crystal & symmetry & system & functional & remark & result \\
\hline
gaseous neopentane & - & C atom (bonded to 4 C), isolated molecule & r2SCAN on r2SCAN+rVV10 geometries & - & Q$_{Bader}$ of C (ground state) 0.11 e; Bader charge on C in the core-hole state, including the charge of the hole -1.01 e \\
free pair of neutral neon and zinc atoms & - & most stable electronic state found within the spin-unrestricted approach & scalar-relativistic r2SCAN & - & N↑ − N↓ at 2.8 Å separation 0.00; N↑ − N↓ at 3 Å separation 0.00 \\
gas-phase ligand exchange Rh(C2H4)2Cp + AlH3 → RhH(C2H4)2 + AlH2Cp & - & - & PBE0-D3(BJ)//ωB97X-D3(BJ) & not checked against measurements & reaction enthalpy ΔH$_{r}$ (298 K) 73.9 kJ mol⁻¹ \\
CH$_{3}$CCH/ε-TaN(10$\bar{1}$1) (N-terminated surface) & - & - & detailed balance with unit sticking on optB88-vdW//rev-vdW-DF2 & the same calculation in rev-vdW-DF2 missed its lab check on binding energies & log10(k$_{des}$/s⁻¹) at 200 °C -18.9; log10(k$_{des}$/s⁻¹) at 300 °C -12.5; log10(k$_{des}$/s⁻¹) at 400 °C -8.0 \\
2×1-reconstructed Ge(001), otherwise H-terminated & - & reaction Ga(CH3)2* + H* → GaCH3* + CH4(g) (elimination from an adsorbed fragment; the group's CH3 leaves with the other site's H) at neighbouring atoms of two dimers in one row (Ge-Ga(CH3)2 and Ge-H), cell cross-section 2.56 nm² parallel to the surface & r2SCAN+rVV10 & - & zero-point energy correction to the activation energy -0.05 eV; difference in zero-point energy between the separated products and the reactant state (products minus reactant) 0.04 eV \\
aqueous conversion of [Fe(C3H2O4)(H2O)4] (octahedral, quintet, ligand bound by 2 carboxyl O) to [Fe(C3H2O4)(H2O)5] (octahedral, quintet, ligand bound by 1 carboxyl O) & - & balanced by liquid water; ligand, in any protonation state: malonate & PBE0-D3(BJ)/SMD//B3LYP-D4 with no outer waters & not checked against measurements & standard free energy change ΔG° at 25 °C 21.8 kJ mol⁻¹ \\
monoclinic zirconia & P2$_{1}$/c & point defect In$_\text{Zr}$, direction-averaged, q = -1, n$_{def}$ = 1e20 cm⁻³, carrier-phonon scattering not included & HSE06 (partly with r2SCAN force constants) + T-matrix and Boltzmann transport & the same calculation in r2SCAN missed its lab check on dopants that give free carriers; the defect's scattering is probably a little low; the host's anharmonic force constants fit less well than usual & k$_{L}$ (T = 300 K, boundary scattering length 20 nm) 4.85 W/m-K; k$_{L}$ (T = 300 K, boundary scattering length 100 nm) 7.13 W/m-K; k$_{L}$ (T = 300 K, boundary scattering length 1000 nm) 9.49 W/m-K \\
CH$_{3}$CC + O → CH$_{2}$CC + OH reaction with all species adsorbed on W(110) & - & - & optB88-vdW//rev-vdW-DF2 & the same calculation in rev-vdW-DF2 missed its lab check & E$_{a}$ relative to separately adsorbed reactants 1.80 eV \\
bond cleavage in Mo(NH$_{2}$)Br* yielding Mo(NH$_{2}$)* and Br* on the Mo/N-terminated (001) facet of β-phase Mo$_{2}$N & - & - & r2SCAN+rVV10//rev-vdW-DF2 & this method puts whole depositions too far uphill; the program warned about an electronic state & ΔE$_{rxn}$ (species adsorbed separately) 0.43 eV \\
Sb on the Si site at the coincidence interface between tetragonal WSi$_{2}$(110) and Ta-terminated TaN(0001) in the WC structure & - & 1 solute per 0.71 nm², 4:9 surface unit cell match, twist angle 0.2°, TaN strain 3.1% and 2.3% & RPBE & the same calculation in r2SCAN missed its lab check; an idealized interface, with no sites tried inside the TaN; the conductor would break within itself first & solute-induced change in the work of separation per solute atom in the Rice-Wang model, solute on the WSi$_{2}$ side after fracture (negative = embrittling) -2.43 eV \\
hydroxylated rutile SnO2(110), with 4.7 terminal OH and 4.7 bridging OH per nm² & - & reaction OH* + BuSH → SBu* + H2O (BuSH = butanethiol), 1.29 nm² cell & optB88-vdW//r2SCAN+rVV10 & not checked against measurements; sensitive to the slab's thickness & reaction energy from the separated reactants to the adsorbed products -0.82 eV; overall reaction energy, separated reactants to separated products -0.26 eV; reaction energy for desorption of the gaseous product 0.56 eV \\
a-InGaZnO$_{4}$ with 6.9 OH/nm² & - & reaction O-SiHCl2* + H2O → O-SiHCl(OH)* + HCl (co-reactant's ligand exchange; following O-H* + SiHCl3 → O-SiHCl2* + HCl; the grafted Si is bonded to one O of the surface), cell cross-section 1.16 nm² parallel to the surface & r2SCAN+rVV10 & this method missed its lab check on barriers; a higher saddle may lie on the way; a lower path may exist; one patch of a glass that a learned potential made; the saddle covers only part of the step & barrier height referenced to the adsorbed state 1.07 eV; TS energy vs. separated reactants 0.27 eV; reverse barrier height with respect to the products in their adsorbed state 0.56 eV \\
Mo substituting for Ni at the Σ5 (310)[001] symmetric tilt grain boundary in CsCl-type NiAl & - & 1.29 solute atoms per nm² & r2SCAN & not checked against measurements & E$_{seg}$ (best site, relative to the matching site in bulk NiAl, negative if bound) -1.26 eV \\
a-Al$_{2}$O$_{3}$ (7.2 OH/nm²) & - & reaction O-H* + APTES → O-Si(OEt)2(C3H8N)* + EtOH (APTES = (3-aminopropyl)triethoxysilane), cell footprint 1.11 nm² & r2SCAN+rVV10 & this method missed its lab check on barriers; crowded by its periodic images; one patch of a glass that a learned potential made; the slab has a lower form & surface reaction barrier starting from the adsorbed state 1.27 eV; apparent activation energy relative to the separated reactants -1.04 eV \\
Mn in place of one Cu atom 2.1 Å below the Cu(111) surface & - & - & rev-vdW-DF2 & - & Δz of Mn from the topmost clean-surface atoms (positive outward) -2.00 Å; Mn off-centering distance 0.06 Å; nearest-neighbor Mn–Cu distance 2.54 Å; atoms-in-molecules (AIM) charge of manganese 0.56 e; change in the slab's magnetic moment 3.9 μB; greatest distance moved by a host atom 0.06 Å \\
amorphous In-Ga-Zn oxide (In:Ga:Zn = 3:1:2) & - & Ga atom (bonded to 4 O at 1.80 to 1.87 Å), defect-free, quenched sample 1 & LAK on r2SCAN geometries & such values missed their lab check; a learned potential made the glass & C_Q (e²qQ/h) of ⁷¹Ga -16.9 MHz \\
aluminum & Fm$\bar{3}$m & N interstitial migration, path: the lowest for long-range travel & r2SCAN & - & activation energy for migration 1.05 eV \\
gas-phase dissociation BBr3(py) → BBr3 + pyridine & - & py: pyridine & ωB97M-V//ωB97X-D3(BJ) & not checked against measurements & BDE at 0 K 1.24 eV \\
the reaction CH3OH* → CH2OH* + H* on Mo(110) & - & - & harmonic transition-state theory on RPBE//rev-vdW-DF2 & - & log10 of the forward rate coefficient in s⁻¹ at 200 °C 3.9; log10 of the forward rate coefficient in s⁻¹ at 300 °C 5.3; log10 of the forward rate coefficient in s⁻¹ at 400 °C 6.3; log10 k$_{b}$ (s⁻¹ per site, unit coverages) at 300 °C 2.7; log10 of the reactive sticking coefficient at 300 °C -8.7 \\
a single Pt adatom on two layers of pseudomorphic Ru on Pt(111) & - & - & r2SCAN+rVV10 & the added element's arrangement is assumed & closest Ru separation at the diffusion saddle point (lowest-barrier hop) 2.54 Å; vertical distance above the clean surface's outermost atom at the saddle of the minimum-barrier hop 2.06 Å; Bader charge at the saddle point for the most favorable hop -0.45 e; adatom local spin magnetic moment, magnitude, by Hirshfeld analysis at the saddle of the minimum-barrier hop 0.00 μB \\
quartz (silica) & P3$_{2}$21 & O$_\text{i}$-O$_\text{i}$ associate, lowest-energy configuration for each charge state & r2SCAN & the supercell may bias an open shell's anisotropy; not checked against measurements & linear strain dependence of the formation energy under in-plane biaxial tension on (001), defect charge -1, Fermi level pinned at the valence band edge -187 meV/%; strain sensitivity of the defect formation energy under [100] uniaxial tensile stress, signed minimum over orientations (q = -1, Fermi level at VBM) -118 meV/%; max ∂E$_{form}$/∂ε for [100] uniaxial stress, tension positive, maximum taken over orientations, charge state q = -1, ε$_{F}$ = VBM -57 meV/% \\
insizwaite (platinum dibismuthide) & - & r2SCAN-relaxed structure & r2SCAN + spin-orbit coupling & without dispersion, so weakly bound layers or chains may lie too far apart & average Fermi velocity 5.23 ×10⁵ m/s \\
an isolated pair of neutral Be and B atoms & - & lowest electronic state found, classical scattering by the repulsive part of the potential, by centre-of-mass energy & scalar-relativistic ωB97M-V & not checked against measurements & σ$_{MT}$(E = 100 eV) 0.888 Å²; σ$_{MT}$(E = 300 eV) 0.364 Å²; σ$_{MT}$(E = 1000 eV) 0.115 Å²; σ$_{MT}$(E = 3000 eV) 0.0299 Å² \\
gas-phase reaction Al(CH3CH(CH2)CH3)2(MeCp) → Al(CH3CH(CH2)CH3)(MeCp) + CH3CH(CH2)CH3 & - & - & r2SCAN-D4//PBE0-D3(BJ) & not checked against measurements & heat of reaction, ΔH, at 298 K 278.9 kJ mol⁻¹ \\
NH$_{2}$NH on Ru(0001) in the presence of preadsorbed EtCp (1.9 ligands/nm²) & - & 1.59 nm² of surface per periodic cell & r2SCAN+rVV10//rev-vdW-DF2 & the same calculation in rev-vdW-DF2 missed its lab check on clean surfaces; the clean surface's cell may differ in width & weakening of adsorption relative to the clean surface (positive if weaker) 0.44 eV \\
electron-impact ion-pair formation from gas-phase IrBr(CO)$_{3}$ producing IrBr(CO)$_{2}$⁻ and CO⁺ & - & - & PBE0-D3(BJ)//ωB97X-D3(BJ) & not checked against measurements & 0 K thermochemical threshold energy 13.45 eV \\
cyclo[CH$_{2}$CH$_{2}$CH$_{2}$CH$_{2}$CH$_{2}$CH]* on Si-terminated Mo$_{3}$Si(110) & - & - & RPBE//rev-vdW-DF2 & the same calculation in rev-vdW-DF2 missed its lab check & E$_{f}$ (vs. CH$_{4}$(g), H$_{2}$(g)) 5.55 eV \\
the gas-phase dissociative electron attachment e⁻ + Ta(NtBu)(NMe2)2 → Ta(NMe2)2⁻ + NtBu & - & - & PBE0-D3(BJ)//ωB97X-D3(BJ) & not checked against measurements & 0 K thermochemical threshold energy 5.77 eV \\
cubic cadmium sulfide & F$\bar{4}$3m & point defect Ni$_\text{Cd}$ & DD-RSH-CAM & - & nearest-neighbour distance d$_{NN}$ of Ni (neighbour: S), charge 0 2.40 Å; Ni off-site displacement, q = 0 0.06 Å \\
N on O's site in amorphous In-Ga-Zn oxide (In:Ga:Zn = 2:1:1) & - & at an O site originally bonded to Zn at 1.91 Å, Zn at 1.95 Å, In at 2.18 Å, In at 2.28 Å, Fermi level at the conduction band minimum, against ½N2 and ½O2 & DD-PBE0 & a learned potential made the glass; not checked against measurements, and a related check on crystals missed; a single hole may be bound too weakly; one site in one model & formation energy at charge 0 4.78 eV \\
MgO & Fm-3m & Na on Mg's site next to a vacancy of O, in its lowest form at each charge & HSE06 & the supercell may bias an open shell's anisotropy; not checked against measurements & lowest eigenvalue of the elastic dipole tensor in charge state 0 (positive for lattice expansion) 4.0 eV; median of the three elastic dipole tensor eigenvalues for the defect with charge 0 (positive when the crystal tends to expand) 7.6 eV; elastic dipole tensor, max. principal value (q = 0, > 0 for expansion) 7.6 eV \\
one Cr atom on free-standing monolayer 1H-TaS2 with two S vacancies, one in each face and as close as they can be & - & - & r2SCAN+rVV10 on rev-vdW-DF2 geometries & not checked against measurements; noisy, as this method makes the sheet falsely magnetic & permeation barrier across the sheet, referenced to the landing site 2.47 eV \\